r²SCAN run on SeZr₂ (space group P6₃/mmc) finished: interband contribution to ε2 at 3 eV = 12, interband contribution to ε2 at 5 eV = 9.5
r²SCAN run on Na2Pb2(CO3)3 (space group Amm2) finished: electron effective mass = 0.67 m₀
r2SCAN shifted to the HSE06 gap run on Ba₂CaN₄W (space group Pbca) finished: direct absorption onset at α = 1 μm⁻¹ = 3.56 eV, theoretical absorption onset energy minus bandgap = 0.09 eV, direct absorption onset at α = 10 μm⁻¹ = 3.80 eV, direct contribution to the absorption coefficient at 589 nm = 0.00 per μm, ideal solar cell efficiency for a 0.5 μm thick absorber with direct absorption only = 1.1 %
r2SCAN+rVV10 run on As₄Ba₂In₂Sr (space group C2/m) finished: density-of-states mass of conduction electrons = 0.46 m₀, conduction band effective density of states Nc at 300 K = 7.7e+18 per cm³, splitting between the lowest and second-lowest conduction bands = 0.56 eV, effective mass of a hole (m*h) = 0.63 m₀, m*_DOS,h = 1.2 m₀, hole effective density of states (Nv) at 300 K = 3.3e+19 per cm³
r²SCAN run on Na2NpF8 (space group I4/mmm) finished: atomic volume = 14.3 Å³ per atom
HSE run on beta-B₃H₁₂Sm (remark: 4f levels left out) finished: theoretical band gap = 5.82 eV
r²SCAN run on BDyPt₃ (space group P4mm) finished: bulk modulus = 198 GPa
r²SCAN run on AuGaAl (space group P42/mmc) finished: Au 5d PDOS at EF (states/eV/Au atom) = 0.060, Ga 4s PDOS at EF (states/eV/Ga atom) = 0.043, Ga 4p PDOS at EF (states/eV/Ga atom) = 0.34, Al 3p PDOS at EF (states/eV/Al atom) = 0.28
r2SCAN+rVV10 run on C₁₂H₈F₃N₃O (space group P1̄) finished: energy offset between the first and second valence bands = 0.00 eV
r²SCAN run on Fr₂O₈P₂Zr (space group P3̄m1) finished: electron effective mass = 1.40 m₀
HSE run on AsCl₆Cs₃ (space group P2₁/c) finished: theoretical smallest direct gap = 4.43 eV, theoretical fundamental gap including spin–orbit effects = 4.30 eV, theoretical lowest direct bandgap including spin-orbit interaction = 4.33 eV
r²SCAN run on AlBiCu₂Se₄ (space group I4̄2m) finished: r2SCAN band gap without spin-orbit coupling = 0.41 eV